DFT results

the third intermediate in the aqueous cleavage of the Si-O bond of Si(CH2Cl)(OH)2-OSiH3 (a cluster model of a low-k film or a silane's monolayer) by HF with H3O⁺ (3 further explicit waters, etchant at 1 mol/L, its parts already together, associative path; at this point: adduct) was studied in ωB97M-V/SMD//B3LYP-D4, where its Si-O Wiberg bond order (bond to the leaving group) equals 0.33, its intrinsic atomic orbital charge on the central Si equals 1.83 e, its intrinsic atomic orbital charge on the leaving O equals -0.84 e and its Si-F Wiberg bond order (new bond) equals 0.54.
an added oxygen atom in amorphous TiSi (in one cell, at the highest saddle of the easiest endless path, with nearby atoms Si 1.71, Ti 1.95, Ti 2.25, Ti 2.26, Ti 2.47 Å away) was studied in r²SCAN (remark: a learned potential made the glass; no mode is imaginary here, as the unstable one also moves the host), where its vibrational frequency of O in the fixed host (lowest of three modes) equals 169 cm⁻¹, its vibrational frequency of O in the fixed host (middle of three modes) equals 236 cm⁻¹ and its vibrational frequency of O in the fixed host (highest of three modes) equals 630 cm⁻¹.
Within r2SCAN+rVV10, a free-standing (111) slab of nonpolar orthorhombic (Pbcn) HfO2 with 5 cation layers (both surfaces with 2 × (2 F in place of one O) per 48 Å² cell each, indexed to a 4.9 Å × 5.7 Å × 5.2 Å cell) (remark: not checked against measurements) is found to have a spacing between cation layers 1 and 2 (counted from the surface, mean of both faces) of 3.041 Å and a spacing between cation layers 2 and 3 (counted from the surface, mean of both faces) of 3.029 Å.
Within r2SCAN+rVV10, MoO2Cl2 adsorbed on bare cubic TaN(100), distorted (coverage 0.65 per nm², intact) (remark: the thin slab distorts; the surface is metastable, as it has a lower form) is found to have a net Bader charge on the adsorbate of -1.94 e and a work function change on adsorption of 0.72 eV.
Within PBE0-D3(BJ)//ωB97X-D3(BJ), the gas-phase dissociative ionization e⁻ + HfCl3(NSi2H6) → HfCl3⁺ + NSi2H6 + 2 e⁻ (remark: not checked against measurements) is found to have a thermochemical threshold energy at 0 K of 12.66 eV.
Hg incorporated on the Ga sublattice (Hg_Ga) in wurtzite gallium(III) nitride (M_tot = 2 μ_B at q = +1, M_tot = 1 μ_B at q = 0) was studied in r²SCAN (remark: one charge would lose its carrier to a band; from an extrapolated curve; such values missed their lab check), where its relaxation energy (charge +1, from the geometry of charge 0) equals 0.20 eV and its Huang Rhys factor (charge +1, from the geometry of charge 0) equals 4.5.
a Si dangling bond (backed by three Si) near the interface of HfO2 on Si(001) (0.7 Å into the Si from interface 2, the lower (001) face of Si against HfO2) was studied in HSE06 (remark: one site in one model; this method failed its lab check), where its effective correlation energy U (charge 0) equals 0.16 eV.
a single Mn adatom at a close-packed step on vicinal Cu(100) was studied in transition-state theory on RPBE with r2SCAN+rVV10's prefactor (remark: the same calculation in r2SCAN+rVV10 missed its lab check on barriers), where its rate per path of hopping along the step's foot (25 °C) equals 6.6e+07 s⁻¹, its rate per path of hopping along the step's foot (100 °C) equals 5.8e+08 s⁻¹, its rate per path of hopping along the step's foot (250 °C) equals 6.8e+09 s⁻¹ and its rate per path of hopping along the step's foot (400 °C) equals 2.7e+10 s⁻¹.
the reaction Mo((CH3)3CN)2(N(CH3)2)2* + O* → Mo((CH3)3CN)2(CH3NCH2)(N(CH3)2)* + OH* on Mo(110) precovered with 4.6 O per nm² (1.75 nm² cell) was studied in harmonic transition-state theory on optB88-vdW//rev-vdW-DF2 (remark: the same calculation in rev-vdW-DF2 missed its lab check on clean surfaces' barriers; may be too fast, as any rise to the separated fragments isn't counted), where its log10 of the forward rate constant in s⁻¹ (200 °C, per site at unit coverages) equals -4.3, its log10 of the forward rate constant in s⁻¹ (300 °C, per site at unit coverages) equals -1.4 and its log10 of the forward rate constant in s⁻¹ (400 °C, per site at unit coverages) equals 0.7.
CH3CH2CH2CH2* → CH3CH2CH2CH* + H* on Ru(10-11) was studied in optB88-vdW//rev-vdW-DF2 (remark: the same calculation in rev-vdW-DF2 missed its lab check), where its activation barrier from the adsorbed reactant equals 0.34 eV.
Sn–O bond scission in Sn(OH)3-OSn(OH)3, a molecular model of SnO2, via acidic hydrolysis with H3O⁺ in water (with 3 extra water molecules treated explicitly, 1 mol L⁻¹ etchant, via hydrolysis) was studied in PBE0-D3(BJ)/SMD//B3LYP-D4 (remark: this method missed its lab check; the change with temperature is unreliable; the metal has fewer neighbors than in many solids, so may react far more easily than its film; the metal may hold too few waters; ωB97M-V's barriers on metals are below measured ones; forms with a further bridge, which can be much lower, were left out), where its log10 of the Eyring rate per bond in s⁻¹ (80 °C, 1 mol/L of etchant) equals 6.4 and its log10 of the Eyring rate per bond in s⁻¹ (160 °C, 1 mol/L of etchant) equals 7.5.
Within LAK + Landauer transport, the asymmetric 71° grain boundary (0 -1 1)/(2 -3 1) in δ-Ni2Si (remark: the same calculation in r2SCAN missed its lab check on pure metals' clean boundaries) is found to have a specific resistance of 1.32 fΩ m², a mean electron reflection probability (incident from the (0 -1 1) grain) of 44.2 %, a mean electron reflection probability (incident from the (2 -3 1) grain) of 46.6 % and a Landauer conductance per area of 0.3449 ×10¹⁵ S/m².
Within r2SCAN on r2SCAN+rVV10 geometries, the adsorbed product of the step Si-H* + HfCl4 → Si-HfCl3* + HCl on H-terminated Si(111) (one H per top-layer Si atom) (surface coverage 0.87 nm⁻²) (remark: the product may have lower forms) is found to have a shift of the vacuum level by the adsorbate (relative to the adsorbate-free surface) of 0.02 eV.
Within HSE06, a B-site vacancy (V_B) in cubic boron nitride (ground-state configuration in each charge state) (remark: not checked against measurements) is found to have a transition level above valence band (0/-1) of 2.27 eV, a pressure coefficient of the transition level's height above the valence band (0/-1) of 2 meV/GPa and a pressure coefficient of the transition level's depth below the conduction band (0/-1) of 1 meV/GPa.
Within ωB97M-V without VV10//ωB97X-D3(BJ), gaseous VMe2 (name: dimethylvanadium) (remark: not checked against measurements) is found to have a mean static electronic polarizability of 10.8 Å³.
Within HSE06, O-site N in amorphous In-Zn mixed oxide ([In]:[Zn] = 5:1) (remark: a learned potential made the glass; not checked against measurements, and a related check on crystals missed; a single hole may be bound too weakly) is found to have a standard deviation over sites of the transition level (+1/0) of 0.37 eV, a standard deviation over sites of the transition level (0/-1) of 0.42 eV, a standard deviation over sites of the transition level above valence band (+1/0) of 0.43 eV and a standard deviation over sites of the transition level above valence band (0/-1) of 0.47 eV.
Within ωB97X-D3(BJ), gaseous PCl3⁻ (doublet, anion of: phosphorus trichloride) is found to have a Hirshfeld charge on the P atom of 0.07 e, a least positive Hirshfeld charge on one Cl atom of -0.45 e, a most positive Hirshfeld charge on one Cl atom of -0.17 e, a Hirshfeld spin population on the P atom of 0.78, a lowest Hirshfeld spin population on one Cl atom of 0.06 and a highest Hirshfeld spin population on one Cl atom of 0.11.
Within DD-PBE0 on HSE06 geometries, a N-site vacancy paired with Mg incorporated on the Si sublattice (V_N–Mg_Si) in β-silicon nitride (charge 0, spin 1/2, on the N site with 3 Si at a mean 1.73 Å, about Cs symmetry, nucleus: Si with 4 N at 1.72 to 1.76 Å, 4.75 Å from the atom with the most spin, mean of 2 alike) (remark: this charge is never the stable one; the isotropic part lacks core polarization) is found to have an isotropic ²⁹Si hyperfine coupling a of -6.71 MHz and an axial ²⁹Si hyperfine coupling b (A∥ = a + 2b) of -0.44 MHz.
Within r²SCAN, O migration by the interstitial mechanism in Ni3Al (space group Pm-3m) (remark: not checked against measurements; run without spin, though r2SCAN would give the crystal moments) is found to have a migration barrier for diffusion in three dimensions (without zero-point energy) of 0.87 eV and a migration barrier for diffusion in three dimensions (with zero-point energy) of 0.86 eV.
an antiparallel bilayer of WSe2 midway between AbA BaB and AbA CbC stacking (stacking sequence read from the bottom up, capital letters denote anions) was studied in RPA@PBEsol on r2SCAN+rVV10 geometries (remark: not checked against measurements; sensitive to the layer spacing, which this method didn't relax), where its energy relative to AbA BaB stacking equals 23.93 meV per unit cell.
the gas-phase reaction GaMe2(vinyl) → GaMe2 + vinyl was studied in CCSD(T)//PBE0-D3(BJ) (remark: not checked against measurements), where its bond dissociation enthalpy at 298 K equals 358.6 kJ/mol.
Within harmonic transition-state theory on rev-vdW-DF2, the reaction CH2NCH* → CH2NC* + H* on Si-terminated IrSi(011) (axes b < a < c) (remark: this method missed its lab check on barriers) is found to have a log10 of the forward rate constant in s⁻¹ (200 °C) of 6.3, a log10 of the forward rate constant in s⁻¹ (300 °C) of 7.5, a log10 of the forward rate constant in s⁻¹ (400 °C) of 8.3 and a log10 of the backward rate constant in s⁻¹ (300 °C, per site at unit coverages) of 6.1.
the Ne + Cl system (two neutral atoms in free space) (lowest-energy electronic solution found) was studied in scalar-relativistic r2SCAN, where its highest occupied orbital energy (2.6 Å apart) equals -8.36 eV and its highest occupied orbital energy (2.8 Å apart) equals -8.40 eV.
the gas-phase dissociation WCl3(NH2) → WCl3 + NH2 was studied in ωB97M-V//ωB97X-D3(BJ) (remark: not checked against measurements), where its bond dissociation energy at 0 K equals 3.60 eV.